Computed values

second transition state in the aqueous cleavage of the Si-C bond of Si(OH)3-CH2Si(OH)3 (a cluster model of SiC or SiCO) by F⁻, 3 further explicit waters, etchant at 1 mol/L, associative path; at this point: Si-C breaks and H transfer by ωB97M-V/SMD//B3LYP-D4 -> Wiberg bond index of the Si–C bond to the leaving group 0.14, partial charge on the central Si from IAO population analysis 1.95 e, IAO-derived partial atomic charge on the C being displaced -1.29 e
second intermediate in the aqueous cleavage of the Si-C bond of Si(OH)2F-CH2SiH3 (a cluster model of SiC or SiCO) by NH2O⁻, 3 further explicit waters, etchant at 1 mol/L, associative path; at this point: adduct by ωB97M-V/SMD//B3LYP-D4 -> Wiberg bond index of the Si–C bond to the leaving group 0.66, partial charge on the central Si from IAO population analysis 1.75 e, IAO-derived partial atomic charge on the C being displaced -1.10 e
the second transition state in the aqueous cleavage of the Si-C bond of Si(OH)3-CH3 (a cluster model of a low-k organosilicate) by acid hydrolysis with H3O⁺, no further explicit waters, etchant at 1 mol/L, direct path with no adduct; at this point: Si-O forms and Si-C breaks by ωB97M-V/SMD//B3LYP-D4 -> Wiberg bond index of the Si–C bond to the leaving group 0.17, partial charge on the central Si from IAO population analysis 1.99 e, IAO-derived partial atomic charge on the C being displaced -0.67 e, bond order (Wiberg) of the nascent Si–O bond 0.05